DFT results

[LDA] WMo₂CrN₄ in P3̄m1: electronic density of states near the Fermi level (within about 0.2 eV) = 0.469 states/eV per atom
[SCAN] Fe₂PtNi in P3m1, keeping the Ru₂PtNi lattice: electronic density of states near the Fermi level (within about 0.2 eV) = 0.984 states/eV per atom, avg. Fermi velocity vF = 3.047 10⁵ m/s, DOS spin polarization near EF = -66.56 %, maximum spin magnetic moment on a single atom = 3.096 Bohr magnetons
[PBEsol] Ru₃ZrN₄ in C2/m: electronic density of states near the Fermi level (within about 0.2 eV) = 0.586 states/eV per atom
[r²SCAN] TiTaGe₂Si₂ in C2: electronic density of states near the Fermi level (within about 0.2 eV) = 0.280 states/eV per atom
[PBE] TlGaBi₂ in P4/mmm (remark: doubtful: the k-mesh, or the interpolation on it, may be too coarse): electronic density of states near the Fermi level (within about 0.2 eV) = 0.449 states/eV per atom, avg. Fermi velocity vF = 6.514 10⁵ m/s
[PBE] RuMo4 in I4/mmm: electronic density of states near the Fermi level (within about 0.2 eV) = 0.863 states/eV per atom
[r²SCAN] Ag2CuPb in Pmn21, on the lattice of Ag2CuSn: electronic density of states near the Fermi level (within about 0.2 eV) = 0.256 states/eV per atom
[rev-vdW-DF2] CoRuGeSi in Pmm2, keeping the CoNiGeSi lattice (remark: doubtful: it relaxed to a cell whose proportions differ from the given one's by over 8%): electronic density of states near the Fermi level (within about 0.2 eV) = 0.884 states/eV per atom, avg. Fermi velocity vF = 2.111 10⁵ m/s, maximum spin magnetic moment on a single atom = 0.000 Bohr magnetons
[WC] BaCu₃Ga₄ in P4/mmm, ε_biax = +1.5% in the (001) plane: electronic density of states near the Fermi level (within about 0.2 eV) = 0.445 states/eV per atom
[LDA (VWN)] MnTe in P6₃/mmc, [0001]–[11̄00] shear strain: +2.25% (remark: doubtful): electronic density of states near the Fermi level (within about 0.2 eV) = 0.464 states/eV per atom
[PBEsol] ZrSi₃C₂Ge₂ in P3m1: electronic density of states near the Fermi level (within about 0.2 eV) = 0.309 states/eV per atom
[PW91] PbCuS₂ in P4/mmm: electronic density of states near the Fermi level (within about 0.2 eV) = 0.573 states/eV per atom, avg. Fermi velocity vF = 4.960 10⁵ m/s
[PBEsol] HfTiSi2 in P21/m, +3.38% shear strain between [010] and [100]: electronic density of states near the Fermi level (within about 0.2 eV) = 0.273 states/eV per atom, strain energy = 5.114 meV/atom, tangential stress = 3.027 GPa
[LAK] HfVMn in Imma, -1% uniaxial strain along [001]: electronic density of states near the Fermi level (within about 0.2 eV) = 0.526 states/eV per atom
[PBE] Hf₄Nb in P3̄m1, under 0.5 GPa: electronic density of states near the Fermi level (within about 0.2 eV) = 0.864 states/eV per atom
[r²SCAN+rVV10] HfN in P6₃/mmc: electronic density of states near the Fermi level (within about 0.2 eV) = 0.244 states/eV per atom, avg. Fermi velocity vF = 5.192 10⁵ m/s
[PBEsol] FeCoPtNi in Pmmm: electronic density of states near the Fermi level (within about 0.2 eV) = 0.748 states/eV per atom, avg. Fermi velocity vF = 3.301 10⁵ m/s, DOS spin polarization near EF = -50.03 %, maximum spin magnetic moment on a single atom = 2.875 Bohr magnetons
[r²SCAN] Sr₂N in R3̄m, under uniaxial strain of +0.5% in the [0001] direction: electronic density of states near the Fermi level (within about 0.2 eV) = 0.288 states/eV per atom, avg. Fermi velocity vF = 5.168 10⁵ m/s, strain energy = 0.090 meV/atom, uniaxial stress σ (positive in tension) = 0.231 GPa
[PBE] NaVSe₂ in R3̄m: electronic density of states near the Fermi level (within about 0.2 eV) = 1.119 states/eV per atom, avg. Fermi velocity vF = 0.866 10⁵ m/s, DOS spin polarization near EF = 100 %, maximum spin magnetic moment on a single atom = 1.963 Bohr magnetons
[MS2] Ga₃AsSb₂ in P3m1, +3% biaxial (0001) strain at constant perpendicular cell length: electronic density of states near the Fermi level (within about 0.2 eV) = 0.031 states/eV per atom
[r²SCAN] MgSc₂Ga₂ in P4/mbm: electronic density of states near the Fermi level (within about 0.2 eV) = 0.627 states/eV per atom
[rSCAN] Cu₃AsP₂Cl₂ in Fmm2, under 3 GPa: electronic density of states near the Fermi level (within about 0.2 eV) = 0.345 states/eV per atom
[revPBE] WP in P6̄m2: electronic density of states near the Fermi level (within about 0.2 eV) = 0.397 states/eV per atom, avg. Fermi velocity vF = 6.603 10⁵ m/s
[r²SCAN] PtNi₃Ti₂Si₂ in Pm: electronic density of states near the Fermi level (within about 0.2 eV) = 0.437 states/eV per atom
[PBEsol] CrNbN2 in P4/mmm, -0.8% uniaxial strain along [001]: electronic density of states near the Fermi level (within about 0.2 eV) = 0.442 states/eV per atom, avg. Fermi velocity vF = 6.142 10⁵ m/s, DOS spin polarization near EF = 1.67 %, maximum spin magnetic moment on a single atom = 2.077 Bohr magnetons, strain energy = 1.355 meV/atom, uniaxial stress σ (positive in tension) = -5.699 GPa
[PBE] GaBBi₂ in P3m1, ε_biax = +1.6% in the (0001) plane: electronic density of states near the Fermi level (within about 0.2 eV) = 0.220 states/eV per atom, mean in-plane stress (negative in compression) = 1.456 GPa
[PBE] Nb3Sb in Pm-3n (remark: doubtful): electronic density of states near the Fermi level (within about 0.2 eV) = 0.485 states/eV per atom
[PBEsol] cubic perovskite LaNiO₃: electronic density of states near the Fermi level (within about 0.2 eV) = 0.279 states/eV per atom
[rVV10] WTiO₄ in Cmmm, [010]–[100] shear strain: +4.5%: electronic density of states near the Fermi level (within about 0.2 eV) = 0.595 states/eV per atom
[PBE] MnP-type FeAs in Pnma, at 20 GPa (remark: doubtful): electronic density of states near the Fermi level (within about 0.2 eV) = 0.264 states/eV per atom
[PBEsol] ordered Sn₀.₄Ge₀.₃Si₀.₃ in Imm2, under uniaxial strain of -0.75% in the [001] direction (remark: doubtful): electronic density of states near the Fermi level (within about 0.2 eV) = 0.080 states/eV per atom
[LDA] W₂Re in Fmmm, ε_biax = -1% in the (001) plane: electronic density of states near the Fermi level (within about 0.2 eV) = 0.754 states/eV per atom, avg. Fermi velocity vF = 6.943 10⁵ m/s